Simulation summary

| formula | case | theory | remark | electronic energy difference (triplet minus quintet) [eV] |
|---|---|---|---|---|
| gaseous MoH(CO)⁻ | quintet, anion of: carbonylhydridomolybdenum | r2SCAN-D4//ωB97X-D3(BJ) | a ground state's spin is unsure | 0.11 |
| gaseous MoF3⁻ | quintet, anion of: molybdenum trifluoride | PBE0-D3(BJ)//ωB97X-D3(BJ) | a ground state's spin is unsure | 0.22 |
| gaseous RuH⁺ | quintet, cation of: ruthenium monohydride | PBE0-D3(BJ)//ωB97X-D3(BJ) | a ground state's spin is unsure | 0.06 |
| gaseous MoCl2(CO) | name: carbonyldichloromolybdenum | ωB97M-V//ωB97X-D3(BJ) | a ground state's spin is unsure | 0.10 |
| gaseous VH2⁻ | quintet, anion of: vanadium dihydride | ωB97M-V//ωB97X-D3(BJ) | - | 0.35 |
| gaseous RuFCl2⁻ | quintet, anion of: dichlorofluororuthenium | B2GP-PLYP-D3(BJ)//ωB97X-D3(BJ) | - | 0.55 |
| gaseous FeOF⁺ | quintet, cation of: fluorooxoiron | B2GP-PLYP-D3(BJ)//ωB97X-D3(BJ) | the triplet is spin-contaminated, so the true gap may differ much; a ground state's spin is unsure; spin-contaminated; an electronic state is unsure | -0.04 |
| gaseous VBr2⁻ | quintet, anion of: vanadium dibromide | ωB97M-V//ωB97X-D3(BJ) | - | 0.32 |